First-principles data

Al(CH₃)₃ adsorbed on Ru(0001) with a precoverage of 5.9 CH₃ nm⁻², 1.02 nm² cell; RPBE//rev-vdW-DF2 (remark: the same calculation in rev-vdW-DF2 missed its lab check on clean surfaces; the layer rearranges into a higher form than its reference, and a lower one may exist; an adsorbed state may be short-lived); ΔΔE_ads vs. clean surface (positive = weaker binding) 0.91 eV
gas-phase reaction HfCp(OiPr)3 → HfCp(OiPr)2 + OiPr; a collision-limit estimate on PBE0-D3(BJ) (remark: not checked against measurements); log10 of an upper bound on the high-pressure rate constant in s⁻¹ at 200 °C -29.7; log10 of an upper bound on the high-pressure rate constant in s⁻¹ at 300 °C -20.9; log10 of an upper bound on the high-pressure rate constant in s⁻¹ at 400 °C -14.7
peroxo species hosting self-trapped holes (charge state +2) in amorphous In-Ga-Zn-O (cation composition 10:1:1), on atoms within a few Å of an O site at the top of the valence band, originally bonded to Ga at 1.90 Å, Zn at 2.07 Å, In at 2.20 Å, In at 2.27 Å; r²SCAN (remark: a learned potential made the glass; not checked against measurements, and a related check on crystals missed; one site in one model); trap depth Ec − Et (+2/0) 0.83 eV; trap level Et − Ev (+2/0) 0.06 eV
Ga₂O₃ in the amorphous phase, O atom (bonded to 3 Ga; 2.72 Å from the defect) at interstitial H (charge -1; as H on metal; nearest metals Ga at 1.5 Å, Ga at 3.0 Å, Ga at 3.1 Å, Ga at 3.1 Å and Ga at 3.2 Å); r²SCAN (remark: not checked against measurements; a learned potential made the glass; usually not the lowest form at this charge; without the cell's charged background, about 0.2 eV higher per unit of positive charge; with the core hole its sign may differ); initial-state oxygen 1s core-electron binding energy minus its mean value in the film without defects -0.51 eV; O 1s binding energy shift without final-state effects, relative to the same atom in the absence of the defect -0.39 eV